Simulation summary

[r2SCAN+rVV10//rev-vdW-DF2] the reaction RhCl(CO)2* + Si* → Rh(CO)2* + SiCl* on Rh(111) (remark: the same calculation in rev-vdW-DF2 missed its lab check; the slab's lower magnetic state isn't used): transition-state energy relative to the separately adsorbed reactants = 0.57 eV
[optB88-vdW//rev-vdW-DF2] *OOH → *O2 + *H over W(110) (remark: the same calculation in rev-vdW-DF2 missed its lab check; only an estimate, as no saddle converged; the top lies below the separated reactants or products): activation energy from the adsorbed reactant = 0.01 eV
[rev-vdW-DF2//r2SCAN+rVV10] Ir(111), with a quarter layer of O in fcc hollows (2×2), after adsorbing 15.7 Cl per nm², in-plane supercell area: 1.02 nm2 (remark: a rebuilt layer, which a real surface needn't reach; r2SCAN+rVV10 missed its lab check on level shifts): vacuum level relative to the Fermi level = 7.02 eV, Δφ vs. the unmodified surface = 1.17 eV
[transition-state theory on r2SCAN+rVV10] non-crystalline Ta2O5 with 4.7 surface OH groups per square nanometer, reaction C4H9S* + H2O → BuSH + OH* at a full inhibitor layer of butanethiol (bound by BuSH + OH* → C4H9S* + H2O; 3.1 per nm²), 1.27 nm² supercell, gas pressure 10 Pa (remark: this method missed its lab check on layers' densities and losses; one patch of a glass that a learned potential made; the slab has a lower form): log10 k_des (k_des in s⁻¹) for the gaseous product at 250 °C = 11.4, log10 of the reaction probability per surface collision at 250 °C = -0.6
[DFT (PBEsol)] RhSi (space group Pnma), randomly placed Rh atoms on Si sites, 3.0 per 100 lattice sites, or 6% of the Si sites (remark: a cell changed shape, which a film might not allow): root-mean-square displacement of atoms from their ideal lattice positions = 0.15 Å, largest principal strain against the perfect crystal at equal volume (in any cell, uncertain by up to 2 points) = 3.0 %
[ωB97M-V//PBE0-D3(BJ)] gas-phase reaction AsH2(nPr) → AsH + C3H8 (remark: not checked against measurements; the products need a change of spin): enthalpy of activation, ΔH‡, at T = 298 K for one step = 199.3 kJ/mol, one-step free-energy barrier, ΔG‡, at T = 298 K and p = 1 bar = 198 kJ/mol, one-step free-energy barrier, ΔG‡, at T = 500 K and p = 1 bar = 198 kJ/mol, one-step free-energy barrier, ΔG‡, at T = 700 K and p = 1 bar = 198 kJ/mol
[r2SCAN-D4//PBE0-D3(BJ)] gas-phase reaction Cr(triaz)3 → Cr(triaz)2 + triaz, triaz: 1,3-diisopropyltriazenido (remark: not checked against measurements): BDE_298 = 291.2 kJ/mol
[HISS] O_i in a-In2O3, O_a–O_b peroxo species when q = 0, r(O_a–In) = 2.16, 2.22 Å, r(O_b–In) = 2.11, 2.33, 2.53 Å (remark: a learned potential made the glass; not checked against measurements, and a related check on crystals missed; a single hole may be bound too weakly; one site in one model): correlation energy U = -1.08 eV
[PBEsol + Boltzmann transport with a constant mean free path] YGa2 (space group P6/mmm), r2SCAN structure (remark: not checked against measurements; the lattice has imaginary phonons at 295 K in one or more functionals): transverse orbital magnetoresistance Δρ/ρ at Bλ = 100 T nm (averaged over three axes) = 0.54 %, transverse orbital magnetoresistance Δρ/ρ at Bλ = 1000 T nm (averaged over three axes) = 23 %, orbital LMR at B × MFP = 100 T nm (mean of three axes) = 0.25 %, orbital LMR at B × MFP = 1000 T nm (mean of three axes) = 13 %
[B3LYP-D4/C-PCM with 12 explicit outer waters] aqueous-phase [PdCl(H2O)3]+, square-planar configuration, multiplicity 1: ⟨d(Pd–Cl)⟩ = 2.314 Å, mean Pd–O(H2O) bond length = 2.053 Å, number of solute–outer water hydrogen bonds with the solute as donor = 6, number of hydrogen bonds donated to the solute by outer-shell water molecules = 3
[r2SCAN+rVV10] a-SiO2 (1 OH per 6 Si, Si36O75H6 supercell), one HCl molecule, static, min.-energy site, 1 cell, d(center–nearest atom) = 3.33 Å in pristine glass, min. contact d(H···O) = 2.00 Å (remark: the glass is a bond-switching model): rigid-host harmonic ω_max of the guest = 2670 cm-1, 2nd highest harmonic frequency of the guest (host atoms fixed) = 500 cm-1, 3rd highest harmonic frequency of the guest (host atoms fixed) = 400 cm-1, harmonic wavenumber ν̃ of the 4th highest guest mode in a rigid glass matrix = 80 cm-1, harmonic wavenumber ν̃ of the 5th highest guest mode in a rigid glass matrix = 70 cm-1, harmonic wavenumber ν̃ of the 6th highest guest mode in a rigid glass matrix = 40 cm-1
[HSE06 band edges on the r2SCAN+rVV10 line-up] IrAl(001)/PbTiO3(001)/IrAl(001) capacitor (P4mm film, Ir-terminated electrodes) under short-circuit boundary conditions, 16 cation planes thick, ending in TiO2 below and PbO above, CsCl-type IrAl strained to fit the film, abrupt single-domain model, polarized toward the top interface (remark: this method missed its lab check; the electrode is strained by up to 8.3%): EC − EF at the interface that the polarisation points away from = 1.25 eV, electron Schottky barrier height with polarization pointing toward the interface = 1.23 eV, Φp (P pointing away from the interface) = 1.69 eV, hole Schottky barrier height with polarization pointing toward the interface = 1.71 eV
[DFT (r2SCAN)] amorphous indium zinc oxide with an atomic In:Zn ratio of 1:1, O atom (bonded to 4 In; 2.66 Å from the defect) at an O vacancy holding one H (charge +1; as H on metal; the missing O was bonded to 4 In; nearest metals In at 2.1 Å, In at 2.1 Å, In at 2.4 Å, In at 2.5 Å and In at 3.6 Å) (remark: not checked against measurements; a learned potential made the glass; without the cell's charged background, about 0.2 eV higher per unit of positive charge; with the core hole its sign may differ): O 1s BE shift (initial state only) vs. mean O BE of the defect-free film = -0.33 eV, O 1s binding energy shift in the initial-state approximation, relative to the same atom without the defect = 0.32 eV
[rev-vdW-DF2] Cu(hfac)2 adsorbed on Al-terminated θ-CuAl2(001) precovered with 2.7 C2H5 per nm², 1.83 nm² cell, hfac: hexafluoroacetylacetonate (remark: this method missed its lab check on clean surfaces; the surface itself rearranges; it may split as it lands): E_ads (negative if bound) = -5.74 eV
[ωB97M-V//ωB97X-D3(BJ)] gaseous Ir, name: iridium atom (remark: not checked against measurements): EA_adiab = 1.39 eV
[DFT (PBEsol)] saturated AlN(10-10) with one Al–NH2 bond per topmost Al and one N–H bond per topmost N, band of the twist of NH2 bonded to Al and Hf (mixed with the wag of NH2 bonded to Al and Hf; one mode per cell) at the reacting site after the step N-H* + Hf(NMe2)4 → N-Hf(NMe2)3* + HNMe2, slab model with a cell area of 0.9 nm² (remark: not checked against measurements; the product may have lower forms; rough, from few k-points): sum of the two in-plane components of the infrared intensity per cell = 190 km/mol